Al on Sn's site in Be2SnSiAs4 [I-4] was studied in r2SCAN with HSE06 band edges, where its (-/0) defect level above the top of the valence band equals 0.03 eV and its (-/0) defect level below the bottom of the conduction band equals 1.28 eV. the LiBaSb (0001) surface [#194] (outermost layer half a plane of Ba, subsurface LiSb) was studied in r2SCAN+rVV10 (remark: The ionisation energy lies outside the usual range, so it may be wrong), where its surface energy equals 0.8 J/m². Within r²SCAN, YCuO3 [#57] is found to have an enthalpy of formation of -2.3 eV per atom. the strontium diazide (011) surface [#70] (outermost layer N, subsurface N, N and Sr, from the bulk band edges) was studied in r²SCAN, where its E_vac − E_CBM equals 2.6 eV.